Relaxed structures from a DFT study of these cases:
- tricarbonyl(trimethylenemethane)ruthenium adsorbed on a full inhibitor layer of (dimethylamino)dimethyl(3,3,3-trifluoropropyl)silane (bound by SiMe2(C2H4CF3)(NMe2) + H* → SiC5H10F3* + C2H7N; 2.1 per nm²) on amorphous SiO2 with 4.1 OH per nm²
- the reaction O-H* + Ru(tmm)(CO)3 → O-Ru(CO)3(tmm·H)* (Ru(tmm)(CO)3 = tricarbonyl(trimethylenemethane)ruthenium) at a full inhibitor layer of (dimethylamino)dimethyl(3,3,3-trifluoropropyl)silane (bound by SiMe2(C2H4CF3)(NMe2) + H* → SiC5H10F3* + C2H7N; 2.1 per nm²) on amorphous SiO2 with 4.1 OH per nm²
- tricarbonyl(trimethylenemethane)ruthenium adsorbed on a full inhibitor layer of (dimethylamino)dimethyl(3,3,3-trifluoropropyl)silane (bound by SiMe2(C2H4CF3)(NMe2) + H* → SiC5H10F3* + C2H7N; 2.1 per nm²), less one molecule per cell, on amorphous SiO2 with 4.1 OH per nm²
- the reaction O-H* + Ru(tmm)(CO)3 → O-Ru(CO)3(tmm·H)* (Ru(tmm)(CO)3 = tricarbonyl(trimethylenemethane)ruthenium) at a full inhibitor layer of (dimethylamino)dimethyl(3,3,3-trifluoropropyl)silane (bound by SiMe2(C2H4CF3)(NMe2) + H* → SiC5H10F3* + C2H7N; 2.1 per nm²), less one molecule per cell, on amorphous SiO2 with 4.1 OH per nm²
- the reaction Ru(tmm)(CO)3 → Ru(tmm)(CO)2* + CO (Ru(tmm)(CO)3 = tricarbonyl(trimethylenemethane)ruthenium) at a full inhibitor layer of (dimethylamino)dimethyl(3,3,3-trifluoropropyl)silane (bound by SiMe2(C2H4CF3)(NMe2) + H* → SiC5H10F3* + C2H7N; 2.1 per nm²), less one molecule per cell, on amorphous SiO2 with 4.1 OH per nm²

They can include metastable forms and reference structures, such as a clean host or a free molecule. Learned potentials proposed many of the starting structures, and made any amorphous part.

A slab (C17F6H36O63RuSi31), relaxed in r2SCAN+rVV10 with the first 34 atoms held:
154
Lattice="12.0481 0 0 -0.1842 12.0409 0 0 0 27.5" pbc="T T F"
H 6.495 8.504 6
H 1.397 2.37 6.221
H 5.891 4.253 6.189
H 11.44 11.547 6.235
O 0.269 11.591 6.618
O 0.771 2.226 6.933
O 8.161 3.645 7.092
H 10.633 4.226 7.212
Si 6.606 3.958 7.436
Si 6.571 8.685 7.449
Si 0.771 0.764 7.654
O 7.192 10.182 7.743
H 2.94 4.14 7.884
Si 9.444 3.98 8.027
O 5.941 2.668 8.148
O 7.549 7.546 8.092
O 5.076 8.57 8.086
O 2.237 0.405 8.21
O 6.488 5.182 8.481
O 9.145 0.083 8.704
O 11.695 0.874 8.784
O 9.067 5.368 8.81
O 3.884 10.753 8.875
O 9.703 2.679 8.951
Si 7.654 6.183 8.968
Si 7.948 10.878 9
Si 3.326 0.06 9.347
Si 10.2 1.178 9.301
Si 4.285 9.267 9.312
O 8.806 9.659 9.647
O 2.968 8.441 9.835
O 6.863 11.426 10.101
O 5.329 9.28 10.562
O 2.308 11.819 10.685
Si 3.026 4.301 9.332
O 3.022 5.896 9.473
O 4.474 1.164 9.659
Si 5.368 2.512 9.666
O 4.395 3.749 9.991
O 1.817 3.602 10.152
O 7.32 6.45 10.527
Si 2.849 7.026 10.584
O 6.555 2.615 10.786
O 10.344 1.086 10.898
Si 9.184 9.476 11.22
O 1.408 6.793 11.295
O 11.737 3.279 11.521
O 10.658 10.021 11.496
O 4.131 7.041 11.591
Si 1.308 3.319 11.666
O 9.007 7.966 11.74
Si 7.086 11.494 11.706
O 9.062 3.166 11.838
Si 10.49 2.34 11.908
Si 4.966 8.409 11.925
O 7.985 0.85 12.032
Si 7.605 2.412 12.004
Si 7.664 7.083 11.97
Si 1.997 0.288 12.134
O 8.133 10.336 12.108
O 1.952 1.922 12.204
O 0.303 11.826 12.327
O 6.406 7.97 12.518
O 1.691 4.577 12.647
O 5.833 11.379 12.717
Si 1.162 6.122 12.76
Si 11.419 10.611 12.795
O 3.997 9.262 12.888
O 7.964 5.975 13.086
O 0.257 9.367 13.322
O 2.717 11.592 13.253
O 10.783 1.827 13.394
O 11.697 6.134 13.357
O 7.086 2.757 13.494
H 9.31 3.876 13.619
H 5.075 5.544 13.733
O 1.925 7.179 13.748
O 10.356 11.248 13.861
Si 3.357 10.288 13.977
H 7.817 10.167 14.144
Si 1.133 8.485 14.366
Si 5.933 11.333 14.378
Si 10.324 0.72 14.477
O 9.292 4.232 14.517
Si 8.565 5.686 14.567
H 4.837 4.099 14.72
C 4.776 5.188 14.722
O 8.78 1.042 14.816
F 3.43 2.001 14.768
O 7.153 10.367 14.814
Si 7.388 1.894 14.875
H 3.73 5.478 14.854
Si 11.306 6.477 14.929
O 2.276 9.49 14.899
O 4.542 10.758 14.944
O 6.239 0.773 14.975
O 9.712 6.774 14.97
H 0.999 2.746 15.237
H 5.829 8.242 15.175
O 0.055 7.843 15.394
H 2.146 4.024 15.608
O 11.297 0.955 15.742
O 7.436 5.662 15.699
O 11.773 5.273 15.863
C 2.851 2.093 15.987
C 1.723 3.088 15.979
Si 5.827 5.947 16.052
C 5.568 7.778 16.127
O 7.247 2.797 16.19
H 7.675 3.661 16.2
F 2.449 0.849 16.321
H 4.528 8.038 16.344
H 8.976 10.767 16.296
H 10.057 9.284 16.439
H 11.228 0.361 16.496
F 3.828 2.436 16.853
H 6.196 8.248 16.888
C 9.657 10.18 16.899
H 9.9 3.031 16.991
C 1.066 3.262 17.346
Si 11.773 4.584 17.375
H 5.659 4.077 17.632
H 9.314 4.576 17.647
H 0.618 2.312 17.652
C 10.111 3.829 17.704
H 3.374 5.145 17.704
C 5.553 5.161 17.724
C 10.401 10.815 17.947
H 9.269 0.512 18.001
H 1.824 3.496 18.1
C 4.196 5.498 18.334
O 5.993 10.714 18.27
H 6.35 5.505 18.391
H 1.02 6.456 18.366
H 11.537 9.028 18.402
H 4.065 6.575 18.472
C 0.088 5.936 18.598
H 11.327 6.671 18.594
C 7.047 10.376 18.553
C 9.732 11.91 18.589
H 10.079 3.401 18.71
O 8.526 6.857 18.72
C 8.628 7.993 18.833
C 11.1 9.925 18.822
Ru 8.856 9.878 18.961
H 10.371 0.32 19.462
F 4.079 3.526 19.646
H 0.175 5.546 19.614
C 4.002 4.869 19.688
H 11.588 10.329 19.7
F 2.788 5.173 20.206
F 4.921 5.29 20.578
C 8.716 9.994 20.87
O 8.67 10.085 22.007

A slab (C17F6H36O63RuSi31), relaxed in r2SCAN+rVV10 with the first 34 atoms held:
154
Lattice="12.0481 0 0 -0.1842 12.0409 0 0 0 27.5" pbc="T T F"
H 6.495 8.504 6
H 1.397 2.37 6.221
H 5.891 4.253 6.189
H 11.44 11.547 6.235
O 0.269 11.591 6.618
O 0.771 2.226 6.933
O 8.161 3.645 7.092
H 10.633 4.226 7.212
Si 6.606 3.958 7.436
Si 6.571 8.685 7.449
Si 0.771 0.764 7.654
O 7.192 10.182 7.743
H 2.94 4.14 7.884
Si 9.444 3.98 8.027
O 5.941 2.668 8.148
O 7.549 7.546 8.092
O 5.076 8.57 8.086
O 2.237 0.405 8.21
O 6.488 5.182 8.481
O 9.145 0.083 8.704
O 11.695 0.874 8.784
O 9.067 5.368 8.81
O 3.884 10.753 8.875
O 9.703 2.679 8.951
Si 7.654 6.183 8.968
Si 7.948 10.878 9
Si 3.326 0.06 9.347
Si 10.2 1.178 9.301
Si 4.285 9.267 9.312
O 8.806 9.659 9.647
O 2.968 8.441 9.835
O 6.863 11.426 10.101
O 5.329 9.28 10.562
O 2.308 11.819 10.685
Si 3.024 4.3 9.333
O 3.02 5.894 9.472
O 4.474 1.164 9.662
Si 5.371 2.512 9.669
O 4.394 3.747 9.992
O 1.816 3.601 10.159
O 7.317 6.455 10.524
Si 2.849 7.025 10.583
O 6.556 2.621 10.792
O 10.343 1.082 10.899
Si 9.185 9.477 11.218
O 1.408 6.79 11.294
O 11.74 3.259 11.542
O 10.661 10.028 11.478
O 4.133 7.041 11.587
Si 1.31 3.316 11.673
O 9.01 7.967 11.74
Si 7.086 11.492 11.708
Si 10.487 2.324 11.926
O 9.068 3.16 11.857
Si 4.969 8.407 11.924
O 7.984 0.849 12.026
Si 7.608 2.412 12.011
Si 7.668 7.08 11.966
Si 2.005 0.293 12.133
O 8.139 10.339 12.109
O 1.971 1.928 12.221
O 0.308 11.84 12.326
O 6.408 7.964 12.518
O 1.681 4.577 12.655
O 5.839 11.372 12.725
Si 1.152 6.124 12.759
Si 11.432 10.609 12.773
O 3.996 9.26 12.882
O 7.972 5.954 13.063
O 11.684 6.143 13.345
O 0.29 9.367 13.267
O 2.728 11.601 13.251
O 10.776 1.8 13.412
O 7.089 2.744 13.504
H 5.119 5.577 13.525
O 1.925 7.175 13.748
H 9.314 3.853 13.762
O 10.383 11.226 13.862
Si 3.359 10.288 13.97
H 7.832 10.188 14.16
Si 1.135 8.492 14.342
H 4.973 4.069 14.432
Si 5.934 11.321 14.39
Si 10.309 0.684 14.497
C 4.811 5.147 14.481
O 9.214 4.254 14.634
H 3.736 5.326 14.572
Si 8.519 5.728 14.577
O 8.767 1.008 14.805
O 7.142 10.336 14.817
Si 7.389 1.871 14.88
Si 11.28 6.516 14.909
O 9.687 6.806 14.936
O 2.268 9.501 14.888
O 4.536 10.755 14.945
O 6.225 0.769 14.973
F 3.518 1.982 14.984
H 1.338 3.309 15.202
H 5.663 8.284 15.23
O 0.034 7.879 15.357
O 7.359 5.808 15.672
H 0.038 0.737 15.873
F 1.923 0.845 15.917
O 11.129 0.846 15.872
O 11.741 5.32 15.858
Si 5.707 5.918 15.912
C 2.709 1.97 16.057
C 1.885 3.223 16.145
C 5.292 7.716 16.084
H 4.21 7.866 16.144
H 9.208 9.465 16.127
O 7.278 2.788 16.194
H 7.866 3.55 16.208
H 2.607 4.044 16.167
H 10.74 10.336 16.66
C 9.887 9.726 16.928
H 5.733 8.168 16.976
F 3.468 1.758 17.136
H 0.207 2.462 17.287
C 0.939 3.272 17.341
H 5.392 3.925 17.313
Si 0.007 4.897 17.435
C 5.334 5.001 17.498
H 1.987 6.368 17.589
H 8.091 7.901 17.64
O 6.121 11.12 17.597
H 9.847 3.897 17.844
H 4.3 5.224 17.787
C 9.995 8.847 18.049
C 7.149 10.87 18.032
C 1.076 6.226 18.178
H 0.553 7.185 18.207
H 1.499 3.133 18.272
C 10.428 4.7 18.306
H 9.853 5.629 18.251
H 7.317 5.186 18.38
C 8.775 8.201 18.425
C 6.273 5.376 18.642
C 9.712 0.163 18.82
O 10.142 1.224 18.846
Ru 8.846 10.418 18.788
H 6.191 6.435 18.905
H 11.662 9.937 18.91
C 10.786 9.339 19.133
H 1.376 5.973 19.198
H 8.75 7.613 19.336
H 10.553 4.444 19.361
F 6.157 3.273 19.725
C 6 4.598 19.901
H 10.815 8.778 20.059
F 4.741 4.788 20.352
C 8.242 10.393 20.604
F 6.834 4.968 20.897
O 7.905 10.339 21.695

A slab (C10F6H30O60Si31), relaxed in r2SCAN+rVV10 with the first 34 atoms held:
137
Lattice="12.0481 0 0 -0.1842 12.0409 0 0 0 27.5" pbc="T T F"
H 6.495 8.504 6
H 1.397 2.37 6.221
H 5.891 4.253 6.189
H 11.44 11.547 6.235
O 0.269 11.591 6.618
O 0.771 2.226 6.933
O 8.161 3.645 7.092
H 10.633 4.226 7.212
Si 6.606 3.958 7.436
Si 6.571 8.685 7.449
Si 0.771 0.764 7.654
O 7.192 10.182 7.743
H 2.94 4.14 7.884
Si 9.444 3.98 8.027
O 5.941 2.668 8.148
O 7.549 7.546 8.092
O 5.076 8.57 8.086
O 2.237 0.405 8.21
O 6.488 5.182 8.481
O 9.145 0.083 8.704
O 11.695 0.874 8.784
O 9.067 5.368 8.81
O 3.884 10.753 8.875
O 9.703 2.679 8.951
Si 7.654 6.183 8.968
Si 7.948 10.878 9
Si 3.326 0.06 9.347
Si 10.2 1.178 9.301
Si 4.285 9.267 9.312
O 8.806 9.659 9.647
O 2.968 8.441 9.835
O 6.863 11.426 10.101
O 5.329 9.28 10.562
O 2.308 11.819 10.685
Si 3.019 4.301 9.33
O 3.03 5.896 9.469
O 4.475 1.16 9.66
Si 5.364 2.513 9.663
O 4.383 3.741 9.992
O 1.799 3.608 10.142
O 7.332 6.446 10.532
Si 2.855 7.024 10.58
O 6.557 2.624 10.772
O 10.337 1.078 10.9
Si 9.188 9.483 11.22
O 1.411 6.791 11.281
O 11.73 3.261 11.543
O 10.661 10.035 11.496
O 4.132 7.041 11.593
Si 1.302 3.32 11.658
O 9.015 7.973 11.74
Si 7.087 11.494 11.707
Si 10.482 2.32 11.925
O 9.061 3.159 11.85
Si 4.969 8.407 11.923
O 7.967 0.859 12.035
Si 7.593 2.422 11.998
Si 7.673 7.088 11.973
Si 2.001 0.293 12.133
O 8.146 10.35 12.11
O 1.953 1.926 12.196
O 0.309 11.831 12.346
O 6.413 7.976 12.508
O 1.685 4.579 12.636
Si 1.17 6.128 12.749
O 5.841 11.366 12.726
Si 11.417 10.616 12.801
O 3.992 9.278 12.865
O 7.986 5.994 13.102
O 11.703 6.147 13.339
O 0.257 9.373 13.319
O 2.733 11.625 13.267
O 10.763 1.793 13.412
O 7.046 2.788 13.472
H 9.298 3.866 13.593
O 1.934 7.193 13.728
O 10.353 11.243 13.876
Si 3.365 10.294 13.964
F 3.706 2.952 14.236
H 7.899 10.28 14.282
Si 1.143 8.492 14.354
Si 5.935 11.345 14.386
Si 10.254 0.698 14.494
O 9.3 4.212 14.496
Si 8.597 5.67 14.569
O 8.715 1.065 14.797
Si 7.332 1.936 14.86
H 1.176 3.025 14.889
Si 11.346 6.476 14.92
O 2.279 9.507 14.886
O 7.14 10.38 14.867
O 4.547 10.75 14.945
O 6.191 0.801 14.954
O 9.75 6.739 14.998
H 5.732 8.184 14.972
H 4.673 6.763 15.099
F 3.118 4.723 15.342
C 3.188 3.366 15.406
O 0.074 7.847 15.388
H 2 1.665 15.647
C 1.853 2.747 15.7
O 7.451 5.637 15.701
C 5.261 7.488 15.667
O 11.861 5.265 15.828
O 11.121 0.779 15.858
H 7.289 3.831 16.023
O 7.241 2.871 16.156
H 4.579 8.067 16.294
F 4.1 3.077 16.356
H 10.757 1.341 16.545
Si 6.559 6.659 16.694
H 8.108 8.579 16.718
H 2.418 6.394 17.033
C 1.29 3.153 17.067
H 0.52 2.42 17.325
Si 0.496 4.849 17.28
H 5.079 4.877 17.449
C 7.729 7.878 17.464
H 2.062 3.029 17.835
C 1.699 6.16 17.821
H 8.585 7.385 17.929
C 5.743 5.571 17.971
H 10.357 4.044 18.094
H 1.18 7.083 18.088
H 7.217 8.465 18.232
H 7.301 4.094 18.351
C 11.143 4.689 18.5
H 5.093 6.227 18.563
H 10.695 5.663 18.713
H 2.262 5.825 18.697
C 6.667 4.792 18.902
F 5.087 3.07 19.297
H 11.47 4.262 19.451
H 7.317 5.453 19.481
C 5.896 3.965 19.896
F 6.718 3.273 20.711
F 5.109 4.727 20.69

A slab (C17F6H36O63RuSi31), relaxed in r2SCAN+rVV10 with the first 34 atoms held:
154
Lattice="12.0481 0 0 -0.1842 12.0409 0 0 0 27.5" pbc="T T F"
H 6.495 8.504 6
H 1.397 2.37 6.221
H 5.891 4.253 6.189
H 11.44 11.547 6.235
O 0.269 11.591 6.618
O 0.771 2.226 6.933
O 8.161 3.645 7.092
H 10.633 4.226 7.212
Si 6.606 3.958 7.436
Si 6.571 8.685 7.449
Si 0.771 0.764 7.654
O 7.192 10.182 7.743
H 2.94 4.14 7.884
Si 9.444 3.98 8.027
O 5.941 2.668 8.148
O 7.549 7.546 8.092
O 5.076 8.57 8.086
O 2.237 0.405 8.21
O 6.488 5.182 8.481
O 9.145 0.083 8.704
O 11.695 0.874 8.784
O 9.067 5.368 8.81
O 3.884 10.753 8.875
O 9.703 2.679 8.951
Si 7.654 6.183 8.968
Si 7.948 10.878 9
Si 3.326 0.06 9.347
Si 10.2 1.178 9.301
Si 4.285 9.267 9.312
O 8.806 9.659 9.647
O 2.968 8.441 9.835
O 6.863 11.426 10.101
O 5.329 9.28 10.562
O 2.308 11.819 10.685
Si 3.023 4.3 9.327
O 3.034 5.894 9.465
O 4.475 1.16 9.661
Si 5.365 2.511 9.659
O 4.383 3.738 9.994
O 1.798 3.605 10.13
O 7.329 6.449 10.531
Si 2.85 7.023 10.574
O 6.573 2.627 10.746
O 10.347 1.09 10.906
Si 9.184 9.485 11.222
O 1.396 6.785 11.261
O 11.737 3.267 11.545
O 10.653 10.048 11.502
Si 1.307 3.318 11.647
O 4.122 7.04 11.594
O 9.014 7.973 11.741
Si 7.087 11.493 11.707
Si 10.493 2.323 11.949
O 9.067 3.158 11.86
Si 4.965 8.405 11.92
O 7.966 0.858 12.024
Si 7.598 2.422 11.979
Si 7.67 7.089 11.972
Si 2 0.296 12.131
O 8.134 10.341 12.111
O 1.962 1.928 12.188
O 0.31 11.84 12.346
O 6.406 7.971 12.51
O 1.715 4.582 12.617
Si 1.172 6.122 12.731
O 5.84 11.361 12.724
Si 11.379 10.659 12.813
O 3.986 9.278 12.858
O 7.979 5.991 13.098
O 2.729 11.626 13.271
O 7.004 2.793 13.431
O 11.723 6.096 13.364
O 0.194 9.405 13.373
O 10.783 1.848 13.451
H 9.289 3.831 13.633
O 1.925 7.211 13.691
O 10.309 11.321 13.847
Si 3.364 10.293 13.958
F 3.852 2.657 14.206
Si 1.127 8.496 14.337
H 7.911 10.301 14.319
Si 5.93 11.342 14.382
O 9.241 4.19 14.529
Si 10.274 0.771 14.572
Si 8.584 5.67 14.565
H 1.347 3.332 14.71
O 8.695 1.12 14.772
Si 7.299 1.953 14.821
O 6.18 0.796 14.946
Si 11.348 6.45 14.935
O 2.272 9.498 14.871
O 7.133 10.382 14.883
O 4.547 10.734 14.943
H 4.638 6.729 15.038
O 9.758 6.714 14.976
H 5.693 8.157 15.022
H 1.778 1.741 15.304
C 3.34 3.122 15.359
F 3.584 4.461 15.368
O 0.099 7.815 15.392
C 1.879 2.81 15.506
O 7.449 5.679 15.707
C 5.19 7.431 15.665
O 9.729 9.31 15.783
O 11.061 0.849 15.941
O 11.807 5.273 15.915
H 7.257 3.857 15.965
O 7.099 2.91 16.094
H 4.475 7.984 16.279
C 10.362 10.095 16.308
F 4.073 2.596 16.359
H 2.629 6.366 16.419
Si 6.468 6.594 16.706
O 2.088 11.727 16.755
C 1.305 3.158 16.883
H 0.393 2.559 16.982
H 7.694 8.712 16.98
C 0.98 11.564 16.956
Si 0.747 4.92 17.2
C 2.088 6.199 17.349
H 8.697 1.907 17.42
H 5.185 4.607 17.374
Ru 11.166 11.423 17.436
H 10.305 2.634 17.458
C 7.498 7.849 17.617
H 1.983 2.816 17.674
H 1.655 7.149 17.673
C 5.744 5.371 17.921
H 8.456 7.439 17.948
C 9.562 2.098 18.045
H 8.261 11.72 17.99
H 2.812 5.885 18.105
H 7.544 4.184 18.224
H 5.022 5.911 18.542
H 6.957 8.202 18.5
C 9.193 11.693 18.544
C 10.105 0.855 18.662
H 10.866 4.42 18.703
C 11.546 10.098 18.683
C 6.788 4.705 18.815
C 11.789 4.995 18.767
H 9.243 2.735 18.877
H 11.525 6.033 18.989
H 11.995 1.76 19.109
F 5.577 2.681 19.068
C 11.421 0.844 19.178
H 9.253 10.925 19.305
H 7.301 5.432 19.45
O 11.784 9.255 19.422
H 0.315 4.62 19.619
C 6.189 3.675 19.733
H 11.679 0.207 20.015
F 7.135 3.101 20.516
F 5.27 4.211 20.568

A slab (C17F6H36O63RuSi31), relaxed in r2SCAN+rVV10 with the first 34 atoms held:
154
Lattice="12.0481 0 0 -0.1842 12.0409 0 0 0 27.5" pbc="T T F"
H 6.495 8.504 6
H 1.397 2.37 6.221
H 5.891 4.253 6.189
H 11.44 11.547 6.235
O 0.269 11.591 6.618
O 0.771 2.226 6.933
O 8.161 3.645 7.092
H 10.633 4.226 7.212
Si 6.606 3.958 7.436
Si 6.571 8.685 7.449
Si 0.771 0.764 7.654
O 7.192 10.182 7.743
H 2.94 4.14 7.884
Si 9.444 3.98 8.027
O 5.941 2.668 8.148
O 7.549 7.546 8.092
O 5.076 8.57 8.086
O 2.237 0.405 8.21
O 6.488 5.182 8.481
O 9.145 0.083 8.704
O 11.695 0.874 8.784
O 9.067 5.368 8.81
O 3.884 10.753 8.875
O 9.703 2.679 8.951
Si 7.654 6.183 8.968
Si 7.948 10.878 9
Si 3.326 0.06 9.347
Si 10.2 1.178 9.301
Si 4.285 9.267 9.312
O 8.806 9.659 9.647
O 2.968 8.441 9.835
O 6.863 11.426 10.101
O 5.329 9.28 10.562
O 2.308 11.819 10.685
Si 3.023 4.299 9.328
O 3.036 5.894 9.464
O 4.475 1.159 9.661
Si 5.366 2.511 9.66
O 4.383 3.737 9.995
O 1.798 3.607 10.133
O 7.327 6.45 10.53
Si 2.851 7.022 10.573
O 6.576 2.626 10.743
O 10.346 1.089 10.906
Si 9.184 9.485 11.222
O 1.397 6.784 11.26
O 11.738 3.264 11.549
O 10.652 10.048 11.502
O 4.123 7.039 11.594
Si 1.308 3.318 11.651
O 9.013 7.972 11.741
Si 7.086 11.492 11.707
O 9.068 3.156 11.863
Si 4.965 8.405 11.92
O 7.966 0.857 12.024
Si 10.493 2.32 11.952
Si 7.598 2.421 11.98
Si 7.669 7.089 11.971
Si 2 0.296 12.132
O 8.133 10.34 12.111
O 1.965 1.928 12.19
O 0.308 11.843 12.346
O 6.406 7.971 12.511
O 1.712 4.582 12.62
Si 1.17 6.123 12.73
O 5.839 11.36 12.724
Si 11.379 10.661 12.812
O 3.984 9.276 12.857
O 7.975 5.987 13.093
O 2.727 11.623 13.27
O 7.001 2.792 13.43
O 11.718 6.102 13.357
O 0.197 9.407 13.369
O 10.781 1.846 13.455
H 9.288 3.831 13.635
O 1.923 7.21 13.691
O 10.309 11.319 13.848
Si 3.362 10.291 13.958
F 3.828 2.638 14.254
Si 1.126 8.496 14.336
H 7.91 10.299 14.322
Si 5.928 11.34 14.382
O 9.238 4.192 14.531
Si 10.27 0.769 14.575
Si 8.579 5.67 14.562
H 1.331 3.353 14.735
O 8.691 1.12 14.771
Si 7.294 1.952 14.82
O 6.176 0.795 14.946
Si 11.341 6.455 14.927
O 2.272 9.496 14.872
O 7.131 10.38 14.884
O 4.546 10.731 14.943
H 4.617 6.701 15.036
O 9.751 6.719 14.969
H 5.661 8.138 15.007
H 1.73 1.751 15.319
C 3.313 3.108 15.404
F 3.575 4.444 15.418
O 0.093 7.819 15.387
C 1.846 2.816 15.532
O 7.442 5.682 15.701
C 5.166 7.412 15.657
O 9.726 9.312 15.785
O 11.05 0.844 15.947
O 11.801 5.278 15.904
H 7.248 3.858 15.961
O 7.09 2.91 16.093
H 4.45 7.964 16.27
C 10.367 10.089 16.311
F 4.029 2.57 16.409
H 2.613 6.35 16.465
Si 6.457 6.594 16.699
O 2.093 11.728 16.749
C 1.26 3.16 16.906
H 0.344 2.564 16.991
H 7.654 8.731 16.953
C 0.985 11.566 16.951
Si 0.706 4.924 17.213
H 8.67 1.856 17.44
H 5.194 4.601 17.398
C 2.058 6.189 17.388
Ru 11.175 11.416 17.438
H 10.266 2.611 17.469
C 7.477 7.868 17.595
H 1.927 2.811 17.702
H 1.633 7.145 17.706
C 5.754 5.374 17.929
H 8.443 7.474 17.919
H 8.27 11.668 18.022
C 9.536 2.063 18.061
H 7.548 4.178 18.215
H 2.768 5.866 18.153
H 6.938 8.216 18.481
H 10.759 4.479 18.64
H 5.037 5.915 18.555
C 9.208 11.657 18.566
C 10.103 0.829 18.675
C 11.702 5.013 18.75
C 11.572 10.097 18.686
C 6.818 4.726 18.813
H 9.21 2.695 18.894
H 11.474 6.056 18.982
H 11.984 1.761 19.102
C 11.424 0.837 19.179
F 5.591 2.729 19.173
H 9.288 10.892 19.329
H 7.359 5.467 19.407
O 11.821 9.254 19.421
H 0.178 4.598 19.616
C 6.24 3.734 19.784
H 11.698 0.206 20.015
F 7.208 3.171 20.548
F 5.362 4.309 20.636

A slab (C10F6H30O60Si31), relaxed in r2SCAN+rVV10 with the first 34 atoms held:
137
Lattice="12.0481 0 0 -0.1842 12.0409 0 0 0 27.5" pbc="T T F"
H 6.495 8.504 6
H 1.397 2.37 6.221
H 5.891 4.253 6.189
H 11.44 11.547 6.235
O 0.269 11.591 6.618
O 0.771 2.226 6.933
O 8.161 3.645 7.092
H 10.633 4.226 7.212
Si 6.606 3.958 7.436
Si 6.571 8.685 7.449
Si 0.771 0.764 7.654
O 7.192 10.182 7.743
H 2.94 4.14 7.884
Si 9.444 3.98 8.027
O 5.941 2.668 8.148
O 7.549 7.546 8.092
O 5.076 8.57 8.086
O 2.237 0.405 8.21
O 6.488 5.182 8.481
O 9.145 0.083 8.704
O 11.695 0.874 8.784
O 9.067 5.368 8.81
O 3.884 10.753 8.875
O 9.703 2.679 8.951
Si 7.654 6.183 8.968
Si 7.948 10.878 9
Si 3.326 0.06 9.347
Si 10.2 1.178 9.301
Si 4.285 9.267 9.312
O 8.806 9.659 9.647
O 2.968 8.441 9.835
O 6.863 11.426 10.101
O 5.329 9.28 10.562
O 2.308 11.819 10.685
Si 3.023 4.3 9.333
O 3.015 5.894 9.474
O 4.473 1.165 9.662
Si 5.37 2.513 9.668
O 4.394 3.749 9.991
O 1.816 3.599 10.158
O 7.322 6.453 10.525
Si 2.847 7.026 10.584
O 6.556 2.624 10.788
O 10.339 1.072 10.899
Si 9.188 9.481 11.219
O 1.406 6.797 11.294
O 11.739 3.249 11.535
O 10.662 10.034 11.486
O 4.132 7.042 11.586
Si 1.308 3.313 11.671
O 9.016 7.969 11.737
Si 7.087 11.487 11.709
Si 10.49 2.312 11.925
O 9.071 3.152 11.852
Si 4.971 8.406 11.924
O 7.974 0.849 12.03
Si 7.606 2.412 12.007
Si 7.674 7.085 11.965
Si 2.006 0.291 12.134
O 8.146 10.343 12.109
O 1.973 1.927 12.22
O 0.307 11.844 12.33
O 6.411 7.963 12.513
O 1.666 4.579 12.652
O 5.842 11.362 12.729
Si 1.139 6.127 12.755
Si 11.43 10.615 12.782
O 3.999 9.255 12.887
O 7.979 5.963 13.065
H 5.224 5.503 13.339
O 11.668 6.156 13.335
O 0.292 9.375 13.274
O 2.726 11.592 13.25
O 10.783 1.792 13.411
O 7.087 2.759 13.497
H 9.322 3.85 13.641
O 1.91 7.169 13.754
O 10.389 11.23 13.882
Si 3.361 10.282 13.974
H 4.921 4.04 14.277
C 4.843 5.128 14.289
H 3.783 5.391 14.331
Si 1.127 8.491 14.349
H 7.934 10.301 14.353
Si 5.938 11.325 14.392
Si 10.306 0.693 14.507
O 9.289 4.22 14.533
Si 8.546 5.666 14.557
O 8.76 1.016 14.797
F 3.446 1.949 14.896
Si 7.386 1.889 14.877
Si 11.279 6.505 14.908
O 2.271 9.492 14.892
O 7.123 10.34 14.869
O 4.54 10.753 14.949
O 6.225 0.778 14.964
O 9.679 6.758 14.982
H 5.826 8.23 15.138
H 1.135 3.116 15.176
O 0.014 7.881 15.356
O 7.363 5.622 15.647
O 11.789 5.309 15.836
Si 5.701 5.848 15.769
H -0.009 0.638 15.937
F 1.944 0.777 15.94
O 11.106 0.867 15.893
H 2.442 4.016 15.921
C 2.673 1.944 15.996
C 5.393 7.662 15.962
H 4.32 7.871 15.991
C 1.784 3.154 16.055
H 7.585 3.708 16.143
O 7.266 2.799 16.19
H 5.834 8.061 16.879
F 3.48 1.825 17.055
H 5.153 3.839 17.061
C 0.973 3.256 17.344
C 5.097 4.91 17.268
H 0.327 2.381 17.45
Si 11.948 4.799 17.408
H 4.031 5.157 17.358
H 9.788 3.625 17.462
H 1.719 6.391 17.913
H 9.61 5.3 18.023
C 10.252 4.415 18.059
H 1.648 3.263 18.206
C 0.753 6.146 18.364
H 0.161 7.063 18.388
H 6.836 4.908 18.577
C 5.785 5.208 18.595
H 5.748 6.27 18.848
H 10.284 4.072 19.096
H 0.944 5.838 19.395
F 5.211 3.132 19.579
C 5.143 4.466 19.737
F 3.831 4.777 19.865
F 5.728 4.758 20.916
